Calculated properties

According to DFT (PBE), YScInN3 in Imm2 has a cell parameter a of 3.343 Å, a b lattice parameter of 4.745 Å, a lattice parameter c of 9.933 Å, a calculated density of 6.128 g cm⁻³, a mean nearest-neighbour distance of 2.308 Å and a shortest interatomic distance of 2.264 Å.

At the DFT-LDA level, the (10-10) surface plane of α-GaN (t_film = 8.3 Å) shows a calculated band-gap energy of 1.63 eV. Measurements on bulk GaN (hexagonal, P63mc) find a band gap of 3.44 eV (298 K).

At the DFT-LDA level, the (11-20) surface plane of trigonal Au2Ag in P-3m1, #164 (t_film = 7.2 Å) (remark: doubtful) shows a N(E) within ~0.2 eV of EF of 0.234 states/eV per atom.

According to PBE0@PBE, a (010) slab of CaF2 (≈8 Å thick, F → H substitution at the outermost F sites) has a CBM depth below vacuum of 1.12 eV.

According to r2SCAN meta-GGA, Sb substituting for Si (site 2 of 2) in SnSiGe2 in R3m (1 in 8) has a N(E) within ~0.4 eV of EF of 0.119 states/eV per atom.

At the DFT (PBEsol) level, the (10-10) surface of LaNiZn in P-62m (6.2 Å film) shows a work function of 2.76 eV.

According to revTPSS, the (11-20) surface plane of rhombohedral BAlP2 in R3m, #160 (t_film = 5.3 Å) has a calculated minimum direct energy gap of 0.852 eV.

According to PBE+D3(BJ), the (11-20) surface of CsRbH2 in R-3m (11.0 Å film) has a CBM depth below vacuum of 0.62 eV.

At the r2SCAN meta-GGA level, the (001) surface plane of monoclinic AgCu6 in C2/m, #12 (t_film = 5.7 Å) shows a mean nearest-neighbour distance of 2.488 Å, a slab thickness d between the centres of the outermost atoms of 4.798 Å and a shortest interatomic distance of 2.459 Å.

According to DFT-LDA, a neutral Se vacancy (next to 2 Bi and 4 Sb) in Bi2Sb2Se3Te3 in P1 (30-atom cell, from the pure elements) (remark: doubtful: it includes the strain energy of another functional's geometry) has an energy of formation of 2.14 eV.

According to DFT (PBEsol), sulfur on the bromine site (SBr) (2-fold site) in monoclinic Cd2YBiO4Br2 in Pm, #6 (with 12.5% sulfur) has a cell parameter a of 6.511 Å, a b lattice parameter of 4.169 Å, a lattice parameter c of 7.659 Å, an average distance from the dopant site to its nearest neighbor of 2.508 Å and an atomic volume change ΔΩ/Ω0 of -1.167 %.

According to DFT (PBEsol), the (110) surface plane of orthorhombic ordered W0.5Mo0.5 in Cmme, #67 (t_film = 5.1 Å) has a work function of 4.32 eV.

According to AM05, Ti2FeCo in P4/mmm has a magnetic moment of 0.20 μB per atom.

At the HSE06 hybrid DFT level, a 2D slab of rhombohedral BiSbSeTe2 in R3m, #160 (layer count 2) shows a calculated minimum direct energy gap of 0.753 eV.

According to SCAN, carbon on the arsenic site (CAs) (site 2 of 5) in trigonal In3Ga3PAs5 in P3m1, #156 (with 6.67% carbon) (remark: doubtful) has a total magnetization of the cell of 0.015 Bohr magnetons and a maximum site-projected spin moment of 0.001 Bohr magnetons.

According to PBE+D3, lead on the indium site (PbIn) (4-fold site) in triclinic InGaS3 in P1, #1 (on 1 of 6 sublattice sites) (remark: doubtful: the moment doesn't fit the electron count, so bands are partly filled on this k-mesh) has a total magnetization of the cell of 0.665 Bohr magnetons and a maximum site-projected spin moment of 0.141 Bohr magnetons.

According to DFT (PBE), the (11-20) surface of MnCoPb in P63/mmc (6.7 Å film) has a mean nearest-neighbour distance of 2.635 Å, a slab thickness d between the centres of the outermost atoms of 5.294 Å and a shortest interatomic distance of 2.544 Å.

At the r2SCAN meta-GGA level, a neutral vacancy on the magnesium sublattice (VMg) in tetragonal KMgScN2 in P-4m2, #115 (cell size N_atoms = 40) shows a total magnetization of the cell of 2 Bohr magnetons and a maximum site-projected spin moment of 0.297 Bohr magnetons.

According to DFT (PBE), the (11-20) surface plane of trigonal CdSnMoO6 in P312, #149 (t_film = 8.0 Å) has an ionization potential of 7.23 eV.

At the DFT-LDA level, the (0001) surface of β-Ge3N4 in P63/m (4.6 Å film) shows a CBM depth below vacuum of 5.95 eV.

At the SCAN level, oxygen on the nitrogen site (ON) (site 3 of 3) in trigonal Ga3AlN3As in P3m1, #156 (on 1 of 12 sublattice sites) shows a N(E) within ~0.4 eV of EF of 0.121 states/eV per atom.

At the DFT (PBEsol) level, the (001) surface of PbHfO3 in Pnma (5.8 Å film) shows a CBM depth below vacuum of 1.91 eV.

According to optB88-vdW, the (110) surface plane of orthorhombic ordered Ge0.5Si0.5O2 in C222_1, #20 (t_film = 15.2 Å) (remark: doubtful: it includes the strain energy of another functional's geometry) has a surface energy γ of 1.06 J/m2.

At the DFT (PBE) level, FeNi2GaN in P4/mmm shows a calculated density of 7.844 g cm⁻³, a mean nearest-neighbour distance of 2.050 Å, a Fe–neighbour distance averaged over the 2 closest atoms of 1.888 Å and a Ni–neighbour distance averaged over the 2 closest atoms of 1.898 Å.